DFT results

Pb₂PoS in R-3m, rhombohedral
functional: r2SCAN+rVV10
density of states at the Fermi level with spin-orbit coupling: 0.02 per eV per atom

Pb2OsO6 in P21/c
functional: r2SCAN meta-GGA
density of states at the Fermi level with spin-orbit coupling: 0.014 per eV per atom

In₂BiSb in P-4m2, tetragonal
functional: r2SCAN+rVV10
density of states at the Fermi level with spin-orbit coupling: 0.03 per eV per atom

CaLaIrO6 in P-31c
functional: r2SCAN meta-GGA
density of states at the Fermi level with spin-orbit coupling: 0.50 per eV per atom